| Formula | Space group | Functional | Calculated min. direct gap [eV] |
|---|---|---|---|
| monoclinic CaCO3 | P2_1/m | DFT-PBE | 4.52 |
| monoclinic Co2S7 | P2_1/m | hybrid DFT (HSE06) | 1.39 |